First-principles data

With TASK, we obtain for (V_O + F) near the interface of polar-oriented GaN with overlying SiO2 (1.4 Å from the N-face GaN (000-1) interface (interface 2) into the amorphous SiO2) (remark: one site in one model; shallow levels aren't counted; its depth differs with its charge) an equilibrium charge state with E_F = E_VBM of GaN of 1 e and a stable charge state at the CBM of GaN of -1 e.

Calculations on an N-vacancy–2H complex near the interface of an Al2O3 overlayer on GaN(0001) (1.5 Å inside GaN from interface 1, Al2O3/GaN on the (0001) Ga face) with r2SCAN (remark: one site in one model; shallow levels aren't counted; the passivant doesn't stay bonded at the defect; the defect moves or rebonds away from this site; includes a wider rearrangement of the stack; its depth differs with its charge) yield an equilibrium charge state with E_F = E_VBM of GaN of 5 e and a stable charge state at the CBM of GaN of -1 e.

Calculations on an N vacancy near the interface of HfO2 on GaN(0001) (1.5 Å into the GaN from interface 1, the Ga face, (0001), of GaN against HfO2) with HISS (remark: one site in one model; shallow levels aren't counted; the defect moves or rebonds away from this site; includes a wider rearrangement of the stack) yield an equilibrium charge state with E_F = E_VBM of GaN of 3 e and a stable charge state at the CBM of GaN of 1 e.